First-principles data

With GGA-PBEsol, we obtain for the Va_Ti⁰ defect in TiV2NiSi2 (R-3m) (supercell size: 24 atoms, reference: pure elements) an energy of formation of 3.93 eV.
Calculations on the v_Se⁰ defect (site 1 of 6) in Ga3AlTeSe3 (P3m1) (supercell size: 64 atoms, reference: pure elements) with GAM (remark: doubtful: it includes the strain energy of another functional's geometry) yield an energy of formation of 2.06 eV.